interstitial H near the interface of Al2O3 on Ge(001) (0.0 Å into the amorphous Al2O3 from interface 2, the lower (001) face of Ge against Al2O3, bonded to 1 O at charge +1, bonded to 1 Ge at charge -1) was studied in TASK (remark: one site in one model; its depth differs with its charge; the same calculation in HSE06 missed its lab check), where its energy of the +1/-1 charge transition level above the valence-band maximum of germanium equals 0.61 eV.